First-principles data

Q: What does DFT (r2SCAN) give for the neutral point defect V(W) in hexagonal Si2W in P6_222, No. 180 (27-atom supercell, W-rich conditions) (remark: doubtful: it includes the strain energy of another functional's geometry)?
A: The energy of formation is 2.27 eV.